{"compound": "CsCl-type RuSi", "system": "dilute Ca impurity", "method": "DFT (r2SCAN)", "remark": "it replaces Si; with a chemical potential of -1.3 eV for the replaced atom", "ΔH_sol (elemental solute reference) [eV]": -0.08}
{"compound": "Ga2Rh2Sr", "space_group": "Fddd", "system": "dilute Al impurity", "method": "DFT (r2SCAN)", "remark": "it replaces Ga; with a chemical potential of -1.39 eV for the replaced atom", "ΔH_sol (elemental solute reference) [eV]": -1.50}
{"compound": "ε-Ag3Sn", "space_group": "Pmmn", "system": "dilute As solute", "method": "DFT (r2SCAN)", "remark": "it replaces Sn; with a chemical potential of 0.0 eV for the replaced atom", "ΔH_sol (elemental solute reference) [eV]": 0.31}
{"compound": "CaPd2P2", "space_group": "I4/mmm", "system": "dilute Te solute", "method": "DFT (r2SCAN)", "remark": "it replaces P; with a chemical potential of -0.46 eV for the replaced atom", "ΔH_sol (elemental solute reference) [eV]": 0.55}
{"compound": "Si2Y", "space_group": "P6/mmm", "system": "dilute Sb impurity", "method": "DFT (r2SCAN)", "remark": "it replaces Si; with a chemical potential of 0.0 eV for the replaced atom", "ΔH_sol (elemental solute reference) [eV]": 1.08}
{"compound": "B82-Zr2Al", "space_group": "P63/mmc", "system": "dilute Sn solute", "method": "DFT (r2SCAN)", "remark": "it replaces Al; with a chemical potential of -1.16 eV for the replaced atom", "ΔH_sol (elemental solute reference) [eV]": -1.60}
{"compound": "CrB-type BTa", "system": "dilute Te impurity", "method": "DFT (r2SCAN)", "remark": "it replaces Ta; with a chemical potential of -1.28 eV for the replaced atom", "ΔH_sol (elemental solute reference) [eV]": 6.33}
{"compound": "cubic Laves phase Co2Ta", "system": "dilute Si impurity", "method": "DFT (r2SCAN)", "remark": "it replaces Co; with a chemical potential of 0.0 eV for the replaced atom", "ΔH_sol (elemental solute reference) [eV]": -1.49}
{"compound": "GaLiMg2", "space_group": "Fm-3m", "system": "dilute Mn impurity", "method": "DFT (r2SCAN)", "remark": "it replaces Mg; with a chemical potential of 0.0 eV for the replaced atom", "ΔH_sol (elemental solute reference) [eV]": 0.15}
{"compound": "Ti3W", "space_group": "Fm-3m", "system": "dilute In impurity", "method": "DFT (r2SCAN)", "remark": "it replaces W; with a chemical potential of -0.11 eV for the replaced atom", "ΔH_sol (elemental solute reference) [eV]": -1.53}
{"compound": "BaIrP", "space_group": "P2_13", "system": "dilute Sc impurity", "method": "DFT (r2SCAN)", "remark": "it replaces Ba; with a chemical potential of -1.49 eV for the replaced atom", "ΔH_sol (elemental solute reference) [eV]": -0.51}
{"compound": "ScTi2N3", "space_group": "Immm", "system": "dilute Al solute", "method": "DFT (r2SCAN)", "remark": "it replaces Sc; with a chemical potential of -3.35 eV for the replaced atom", "ΔH_sol (elemental solute reference) [eV]": -1.20}